1. Li3Sr2USe6 (space group C2/m): r²SCAN+rVV10 formation energy per atom -1.71 eV atom⁻¹
2. NiPd9Zn2 (space group P4/mmm): r2SCAN meta-GGA formation energy per atom -0.20 eV atom⁻¹
3. Cu2NiMn3(PO4)6 (space group P1): r²SCAN+U formation energy per atom -2.01 eV atom⁻¹
4. RhIrZnIn (space group F-43m): r2SCAN meta-GGA formation energy per atom -0.34 eV atom⁻¹
5. CeZnN2 (space group R-3m): r2SCAN meta-GGA formation energy per atom -0.93 eV atom⁻¹
6. RbNaMnCl4 (space group P21/m): r²SCAN+U+rVV10 formation energy per atom -1.90 eV atom⁻¹
7. LaTiTeO6 (space group P312): r2SCAN meta-GGA formation energy per atom -2.55 eV atom⁻¹
8. Ti2RhSi2 (space group P4/mbm): r2SCAN meta-GGA formation energy per atom -0.93 eV atom⁻¹
9. Li3Co3CrO8 (space group C2/m): r²SCAN+U formation energy per atom -1.73 eV atom⁻¹
10. CaHfNi2Al4 (space group Amm2): r2SCAN meta-GGA formation energy per atom -0.52 eV atom⁻¹
11. Ti2ON2 (space group P1): r2SCAN meta-GGA formation energy per atom -2.13 eV atom⁻¹
12. Cd2(C4O4)(OH)2 (space group Pbca): r²SCAN+rVV10 formation energy per atom -0.91 eV atom⁻¹
13. Nb2FeB2 (space group Immm): r2SCAN meta-GGA formation energy per atom -0.61 eV atom⁻¹
14. CaNF (space group C2/m): r2SCAN meta-GGA formation energy per atom -2.38 eV atom⁻¹
15. CsCl-type ErAu: r2SCAN meta-GGA formation energy per atom -0.97 eV atom⁻¹
16. C7H8N2S (space group P21/c): r²SCAN+rVV10 formation energy per atom -0.07 eV atom⁻¹